Simulation summary

* CuGe2P3 (space group Imm2), (010) face, 11.3 Å thick layer: r2SCAN work function 4.93 eV
* W4C3 (space group I4/mmm), Si substituting for C (site 2 of 2), 1 in 15: r2SCAN N(E) within ~0.4 eV of E_F 0.402 states/eV per atom
* BiTlNaRb (space group R3m): r2SCAN cell parameter a 5.308 Å, lattice parameter c 19.20 Å, calculated density 5.548 g cm⁻³, average nearest-neighbor distance 3.335 Å, minimum atomic pair distance r_min 3.074 Å
* Ga2PdRu, (110)-oriented film, ca. 9 Å thick: v2-sregTM calculated band gap 0.00 eV
* La4Te2SeS (space group P2/m): PBEsol (remark: doubtful: the average over energy may be far from the value at the Fermi level itself, and can even change the other way) N(E) within ~0.4 eV of E_F 0.538 states/eV per atom
* InCa3N3 (space group P63/m): PBEsol atomic volume 16.8 Å^3/atom
* W2V2S5Se3 (space group P3m1): rVV10 single-crystal elastic constant C13 13.19 GPa, single-crystal elastic constant C33 52.90 GPa, single-crystal elastic constant C44 10.67 GPa, largest single-site spin moment (m_max) 0.826 μB, Poisson's ratio (Voigt–Reuss–Hill average) 0.257
* CeIr2Sn2 (space group P4/nmm), (100) surface, 6.6 Å film: PBEsol+SOC (remark: doubtful) work function 3.82 eV